Q: What does DFT (PBEsol) give for the (001) surface of Na3Ca2BiO6 [Fddd] (5.0 Å film)?
A: The surface energy is 1.0 J m-2.

Q: What does optB86b-vdW give for orthorhombic In2Pd3Sb [Cmcm]?
A: The DOS near E_F (about ±0.4 eV) is 0.442 states/eV per atom.

Task: estimate the r2SCAN meta-GGA result for a neutral Co-on-Pd antisite (next to 5 Co, 3 Ni and 5 Pd) in Co3Pd2Ni5 [Cm] (30-atom cell).
Answer: DOS near E_F (about ±0.4 eV) 1.048 states/eV per atom, degree of spin polarisation around E_F -72.63 %, cell spin magnetic moment 31.79 μB and largest on-site spin moment 2.094 μB

Q: What does DFT (PBEsol) give for F substituting for O (F_O) (site 2 of 3) in orthorhombic BaCl2O6 [Fdd2] (1 in 24)?
A: The ΔE_sub is -1.0 eV.